alpha-Al2O3 (space group R-3c), Ca on Al's site next to F on O's site, charge -2 by r2SCAN meta-GGA -> QTAIM charge of a single Al atom 2.0 Å away from the defect centre 2.44 e, QTAIM charge of a single Al atom 2.2 Å away from the defect centre 2.43 e, q_Bader(O) averaged over 2 atoms 2.4 Å from the defect center -1.63 e, QTAIM charge of a single Al atom 2.6 Å away from the defect centre 1.35 e, q_Bader(O) averaged over 2 atoms 2.7 Å from the defect center -1.65 e, QTAIM charge of a single O atom 2.8 Å away from the defect centre -1.66 e
AlN(0001) surface with three F atoms per four surface Al atoms, surface Al atom (bonded to F and 3 N; 1.7 Å below the adsorbate-free surface's top heavy atom; one of 2 alike) beside intact adsorbed TiCl4, adsorbate coverage of 1.00 per nm² by r²SCAN on r²SCAN+rVV10 geometries (remark: the slab has an unscreened polarization field; a bond of the surface opens) -> Bader charge on Al in the ground state 2.43 e, Bader charge of Al with the core hole (hole charge included) 2.77 e, CLS_max − CLS_min for Al 2p3/2 over like atoms (initial state) 0.50 eV